Calculated properties

crystal, system, method, remark, result
amorphous InGaZnO4 of low density (4.75 g/cm³), "Ga atom (bonded to 4 O at 1.78 to 1.91 Å), defect-free, quenched sample 7", r2SCAN with semicore states, "such values missed their lab check; a learned potential made the glass; the sign means little, as η is near 1", ⁷¹Ga C_Q 22.0 MHz
amorphous Ga2O3, "Ga atom (neighbours O at 1.85, 1.89, 1.95 and 2.02 Å; H at 1.64 Å; nearest metal Ga at 3.17 Å; 1.64 Å from the defect) at interstitial H (charge -1; as H on metal; nearest metals Ga at 1.6 Å, Ga at 1.7 Å, Ga at 2.5 Å, Ga at 2.6 Å and Ga at 3.2 Å)", LAK on r2SCAN geometries, such values missed their lab check; a learned potential made the glass; usually not the lowest form at this charge, ⁷¹Ga C_Q -21.3 MHz; EFG asymmetry parameter η 0.61
amorphous phase of In-Ga-Zn-O with 1:3:2 cation stoichiometry, "Ga atom (bonded to 4 O; 3.56 Å from the defect) at an O vacancy (charge 0; the missing O was bonded to 1 In, 1 Ga and 1 Zn; nearest metals Zn at 1.7 Å, In at 2.0 Å, Ga at 2.6 Å, Zn at 3.2 Å and Ga at 3.6 Å)", LAK on r2SCAN geometries, such values missed their lab check; a learned potential made the glass, ⁷¹Ga C_Q 15.6 MHz
amorphous Ga-Zn oxide (Ga:Zn = 2:1), "Ga atom (bonded to 4 O; 3.21 Å from the defect) at an O vacancy holding one H (charge -1; as H on metal; the missing O was bonded to 2 Ga and 2 Zn; nearest metals Ga at 1.1 Å, Ga at 1.7 Å, Zn at 2.5 Å, Ga at 3.2 Å and Zn at 3.4 Å)", HSE06 on r2SCAN geometries, "such values missed their lab check; a learned potential made the glass; metals trap two of the electrons, and in HSE06 such forms are almost never as stable as charge +1; includes a lasting rearrangement of the glass", ⁷¹Ga C_Q 15.0 MHz
amorphous phase of In-Ga-Zn-O with 2:1:1 cation stoichiometry, "Ga atom (bonded to 4 O; 3.48 Å from the defect) (the higher in coupling of 2 such) at interstitial H (charge +1; as a hydroxyl; nearest metals Zn at 2.3 Å, Zn at 2.3 Å, In at 2.6 Å, Ga at 2.8 Å and In at 3.0 Å)", DFT (r2SCAN), such values missed their lab check; a learned potential made the glass, ⁷¹Ga C_Q 7.3 MHz; EFG asymmetry parameter η 0.68